Computed values

PaAsO in P4/nmm by linear response in PBEsol → electron-phonon coupling λ 0.15
KBa3SnSb in Pmc2_1, gap: G0W0, wavelength: 1064, thickness: 500 by r2SCAN+rVV10 → theoretical Kane energy of the transition across the least direct gap 0.09 eV
Lu2TiO5 in P-1 by r2SCAN → static dielectric constant 18.1
Ba2P2Se6 in P2_1/c by r2SCAN → electronic permittivity 5.68
Ba15SrTi16O48 in R3m by r2SCAN+rVV10 → change of the mean refractive index with pressure 13.44 10⁻³ per GPa, largest stress-optic coefficient 80.11 per TPa, largest acousto-optic figure of merit for longitudinal sound 31.59 10⁻¹⁵ s³/kg, largest Brillouin figure n⁷p²/ρv 1311 10⁻⁹ m² s/kg
Na2PdC2 in P-3m1 by r2SCAN → volume 17.9 Å³/atom
Rb3PdF5 in P4bm by r2SCAN → volume 19.7 Å³/atom
Ge3SiS2F6 in P31m by r2SCAN → magnetic moment 0.00 μB/atom
Zr2SnH4 in I4/mcm by r2SCAN → theoretical band gap 0.00 eV
CsRbCu2O2 in Amm2 by r2SCAN+rVV10 → volume 24.1 Å³/atom
Hf3Zr3ReBi2 in P-62m by r2SCAN → density 11.60 g/cm³, cohesive energy 5.69 eV/atom, states at Fermi level 0.863 per eV per atom
RbNaZn2Bi2 in P-3m1 by HSE06 with spin-orbit coupling → band gap by HSE06 with spin-orbit coupling 0.00 eV, inversion energy by HSE06 (negative if inverted) -0.30 eV, topological band gap by HSE06 0.00 eV
NiPo2 in P-3m1 by r2SCAN → density 10.17 g/cm³, energy above competing phases -43 meV/atom, cohesive energy 3.08 eV/atom, states at Fermi level 0.57 per eV per atom
BaSbO2Cl in Cmcm by HSE06 → theoretical least direct gap 4.04 eV
Ca3Pt in Cmcm, wavelength: 633, thickness: 10 by r2SCAN, from the optical spectrum → plasma energy of the free electrons 2.55 eV
ordered Rb0.75Na0.25Ge in P-4m2 by r2SCAN → volume 37.3 Å³/atom
LiTl2YF6 in Fm-3m by HSE06 → theoretical least direct gap 5.49 eV
TlYTe2 in R-3m, temperature: 600, bands: hse06, doping: 20 by Boltzmann transport at a constant relaxation time (r2SCAN's bands fitted to HSE06's, with spin-orbit coupling) → Seebeck coefficient with 10²⁰ electrons per cm³ at 600 K from the bands alone -288 μV/K, conductivity mass with 10²⁰ electrons per cm³ at 600 K 0.62 mₑ, complexity factor with 10²⁰ electrons per cm³ at 600 K 6.5, peak power factor with electrons at 600 K for 10 fs 52.9 μW/(cm K²), peak power factor with electrons at 600 K for 10 fs along the best axis 78.1 μW/(cm K²), ratio of the best axis's peak power factor with electrons at 600 K to the worst axis's at that doping 26.8
AcNiSi3 in I-4m2 by PBEsol → magnetic moment 0.00 μB/atom
MoTeO5 in P2_1 by r2SCAN+rVV10 → formation energy -1.64 eV/atom
Ti2CSb in P63/mmc by r2SCAN → density 6.38 g/cm³, energy above competing phases 8 meV/atom, cohesive energy 5.65 eV/atom, states at Fermi level 0.64 per eV per atom
HBO2 in P2_12_12_1 by HSE06 → theoretical least direct gap 8.96 eV
Li3NbO4 in Pmmn by LDA → magnetic moment 0.00 μB/atom
HgF in I4/mmm by r2SCAN → theoretical band gap 1.85 eV
ThZnAs2 in P3m1 by HSE06 → formation energy -0.84 eV/atom
SrPdPtH3 in I4mm by phonons alone in r2SCAN, at 300 K → mean free path of electrons at 300 K in r2SCAN 5.7 nm
Rb3NbS4 in I-43m by r2SCAN+D3 → density 3.12 g/cm³, energy above competing phases 52 meV/atom
La6ScTl in Fm-3m by r2SCAN → magnetic moment 0.00 μB/atom
SnWO4 in C2/c by an independent-particle absorption spectrum (r2SCAN+rVV10, shifted to HSE06's gap) → birefringence at 589 nm 0.249, refractive index at 589 nm 2.48, theoretical height of the onset of absorption above the band gap 0.12 eV
LaThB2N2 in P2_1/m by r2SCAN → formation energy -1.30 eV/atom
hexagonal BaBr2 by HSE06 → theoretical band gap 4.93 eV
CaPtN in Amm2 by r2SCAN+rVV10 → density 7.80 g/cm³, energy above competing phases 107 meV/atom, cohesive energy 5.13 eV/atom, states at Fermi level 0.31 per eV per atom